amorphous hydrogenated silicon with 10 at.% hydrogen content (simulated as H12Si108), reaction Si-H + HF → Si-F + H2 of one molecule with one Si-H bond, average of 3 typical bonds
functional: PBE0-D3(BJ) on r²SCAN+rVV10 geometries
remark: barely checked against measurements; a learned potential made the glass; some cells of the glass have a lower form; probably about 0.2 eV too low, to judge by coupled cluster on molecules
transition state energy E_TS (referenced to the free gas and pristine glass): 1.43 eV

bare Ru(0001), reaction Ru(EtCp)(dmpd) → C14H19Ru* + H* (by C-H scission; Ru(EtCp)(dmpd) = (2,4-dimethylpentadienyl)(ethylcyclopentadienyl)ruthenium) at a full inhibitor layer of bis(dimethylamino)dimethylsilane (bound by SiMe2(NMe2)2 → SiC6H17N2* + ½ H2; 1.9 per nm²), less one molecule per cell,, 1.57 nm² cell
functional: r²SCAN+rVV10
remark: not checked against measurements; an unconfirmed saddle
ΔE‡ relative to the separated reactants: -0.92 eV
activation energy from the adsorbed state: 0.46 eV
change in transition-state energy due to the inhibitor (inhibited − uninhibited, most favorable site on each): 0.73 eV

a-SiO2 (4.1 OH/nm²), reaction O-H* + Si2Cl6 → O-Si(SiCl3)Cl2* + HCl at a full inhibitor layer of (dimethylamino)trimethylsilane (bound by SiMe3(NMe2) + H* → SiC3H9* + C2H7N; 2.8 per nm²), 1.45 nm² surface unit cell
functional: ωB97M-V//r²SCAN+rVV10
remark: not checked against measurements; one patch of a glass that a learned potential made; the slab has a lower form
ΔE‡ relative to the separated reactants: 1.75 eV
activation energy from the adsorbed state: 2.35 eV
change in transition-state energy due to the inhibitor (inhibited − uninhibited, most favorable site on each): 1.73 eV
energy of the adsorbed products relative to the separated reactants: 0.43 eV
reaction energy from the separated reactants to the separated products: 0.66 eV

bare W(110), reaction Hf(OiPr)4 → C12H27HfO4* + H* (by C-H scission; Hf(OiPr)4 = tetraisopropoxohafnium) at a full inhibitor layer of butanethiol (bound by BuSH → C4H9* + S* + ½ H2; 2.7 per nm²), less one molecule per cell,, 1.48 nm² cell
functional: r²SCAN+rVV10
remark: not checked against measurements; a higher saddle may lie on the way; an unconfirmed saddle; the inhibitors move aside, over an unknown barrier
ΔE‡ relative to the separated reactants: -0.95 eV
activation energy from the adsorbed state: 1.19 eV
change in transition-state energy due to the inhibitor (inhibited − uninhibited, most favorable site on each): 2.41 eV